[r2SCAN] tetragonal Ru₅Ta₄Hf (P4/mmm, #123): Hf 5d partial density of states at the Fermi level per eV per Hf atom = 0.36, Ta 5d partial density of states at the Fermi level per eV per Ta atom = 0.79, Ru 4d partial density of states at the Fermi level per eV per Ru atom = 0.49
[r2SCAN+rVV10 shifted to the HSE06 gap] trigonal Cd₂Ba₂O₂SeS (P3m1, #156): ordinary index no at 589 nm (E ⊥ c) = 2.35, c-axis refractive index at 589 nm = 2.16